Calculated properties

Crystal  System  Functional  Remark  Result
β-Si$_3$N$_4$(0001) covered with NH$_2$ (6.0 nm⁻²) and NH (6.0 nm⁻²)  band of the free N-H stretch of hydrogen-bonded NH2 bonded to Hf and Si (the higher in wavenumber of 2 such; one mode per cell) at the reacting site before the step N-H* + N-Hf(NH2)3* → (N)2Hf(NH2)2* + NH3 (earlier: HfCl4 binds at N-H and loses Cl as HCl, then NH3 replaces the grafted group's Cl with NH2, releasing HCl (three times)), lateral cell size 1.5 nm²  rev-vdW-DF2  such values missed their lab check in r2SCAN+rVV10  band position (harmonic approximation) 3442 cm^-1
cyclo[CH$_2$CH$_2$CH$_2$CHCH] adsorbate on the Al/Cu-terminated (001) surface of CuAl in its η2 phase (axis setting b < c < a)  -  detailed balance with unit sticking on optB88-vdW//rev-vdW-DF2  the same calculation in rev-vdW-DF2 missed its lab check on binding energies  log10 of the rate constant for desorption in s⁻¹ at 200 °C 2.9; log10 of the rate constant for desorption in s⁻¹ at 300 °C 5.4; log10 of the rate constant for desorption in s⁻¹ at 400 °C 7.2
GaN in the flat-layer P6_3/mmc-type hexagonal structure (planarity imposed), with Zn on 8.33% and Ti on 8.33% of cation sites  lattice-matched in plane to wurtzite (0001), biaxially strained by -2%, one SQS supercell (Ga$_{40}$Zn$_4$Ti$_4$N$_{48}$)  GGA-PBEsol  not checked against measurements  energy difference from the wurtzite film, E − E$_{film}$(wurtzite) 547.8 meV per formula unit
the reactant complex of the gas-phase protolysis AlF2I + HI → AlFI2 + HF  singlet  PBE0-D3(BJ)//ωB97X-D3(BJ)  not checked against measurements  enthalpy relative to the separated reactants at 298 K -40.2 kJ/mol